First-principles data

1. IrAg (space group P-6m2): r2SCAN meta-GGA DOS near EF (about ±0.4 eV) 0.975 states/eV per atom
2. Ge3Si2C (space group Cm): DFT (PBE) DOS near EF (about ±0.4 eV) 0.095 states/eV per atom
3. Ba2ZrRuO6 (space group P4/mmm, No. 123), substitutional strontium impurity at the barium site (SrBa), 1 in 8: r2SCAN+rVV10 DOS near EF (about ±0.4 eV) 0.200 states/eV per atom, spin polarization near EF -75.82 %, M_tot per cell 8.41 μ_B, largest local spin magnetic moment μ_spin 1.171 μ_B
4. WC-type niobium nitride (space group P-6m2, No. 187), neutral boron in an interstitial position (B_i), 36-atom cell: DFT (PBEsol) (remark: doubtful) DOS near EF (about ±0.4 eV) 0.197 states/eV per atom
5. Hf3TaC4 (space group P4/mmm), Mo substituting for Ta, 1 in 4: DFT (PBEsol) DOS near EF (about ±0.4 eV) 0.241 states/eV per atom
6. hcp lithium, magnesium substitutional (MgLi), 1 in 48: BLYP DOS near EF (about ±0.4 eV) 0.461 states/eV per atom
7. TaMoS2Se2 (space group P-6m2, No. 187), neutral selenium-site vacancy (VSe), 24-atom cell: PBE+D3(BJ) DOS near EF (about ±0.4 eV) 0.438 states/eV per atom
8. TaNb3C2N2 (space group Pmm2, No. 25): r2SCAN meta-GGA DOS near EF (about ±0.4 eV) 0.518 states/eV per atom